Computed values

Formula & Symmetry & System & Theory & Result \\
\hline
W3MoTe8 & P-6m2 & +3% biaxial strain in the (0001) plane, other dimensions held & rev-vdW-DF2 & mean nearest-neighbor separation 2.757 Å; d$_{min}$(Te–first shell) 2.755 Å; longest Te–X distance (X = first-shell neighbor) 2.758 Å \\
LaAsTe3 & P21/m & +3% uniaxial strain along [100], other dimensions held & GGA-PBE & mean nearest-neighbor separation 2.784 Å; d$_{min}$(As–first shell) 2.646 Å; longest As–X distance (X = first-shell neighbor) 2.675 Å \\
Fe$_2$CoPt$_5$Ni$_2$ & P4mm & +1% biaxial strain in the (100) plane, other dimensions held & GGA-PBE & mean nearest-neighbor separation 2.681 Å; d$_{min}$(Pt–first shell) 2.653 Å; longest Pt–X distance (X = first-shell neighbor) 2.740 Å \\
CaTiO$_3$ (calcium titanium oxide) & Pm$\bar{3}$m & on the lattice of SrTiO3 & GGA-PBE & mean nearest-neighbor separation 2.135 Å; mean Ca-site bond distance (CN = 12) 2.788 Å \\